Simulation summary

Calculations on a germanium-for-nickel substitution (Ge_Ni) in nickel monosilicide (NiSi) (Pnma, no. 62) with optB86b-vdW on r²SCAN geometries (remark: not checked against measurements) yield a Ge impurity formation energy, referenced to bulk Ge and bulk Ni of 3.41 eV.

Calculations on gaseous NbF5(OH2) (name: aquapentafluoroniobium) with ωB97M-V//ωB97X-D3(BJ) yield a F(2p) character of the hole left by vertical ionisation of 77 %, an O(2p) character of the hole left by vertical ionisation of 22 % and a √⟨r²⟩ of the orbital emptied upon vertical ionization of 1.9 Å.

With r2SCAN meta-GGA, we obtain for Si on N's site in beta-Si3N4 (P63/m) (charge +1, C3 symmetry, atom: the defect's Si, with 1 N and 3 Si as neighbours) a largest eigenvalue of the on-site force-constant matrix (all other atoms held fixed) of 31.7 eV/Å², a second-largest eigenvalue of the single-atom Hessian (all other atoms frozen) of 31.7 eV/Å² and a minimum principal value of the onsite force-constant tensor Φ_ii (all other atoms clamped) of 13.7 eV/Å².

Calculations on a C atom (in C3H9O3Si; bonded to 3 H and O) of the adsorbed product of the step O-SiMe3* + O3 → O-SiMe2(OOOMe)* (earlier: SiMe3(NMe2) binds at O-H and loses NMe2 as HNMe2) on SiO₂(101) (α-cristobalite, single SiOH: 4.9 nm⁻²) (coverage 0.61 per nm²) with HSE06 ΔSCF on r²SCAN+rVV10 geometries (remark: its lab check passed, but had no case like this; the product may have lower forms) yield a C 1s core-electron binding energy (CEBE) from the adsorbate-free substrate's vacuum level on a scale anchored to one measured line of 292.58 eV.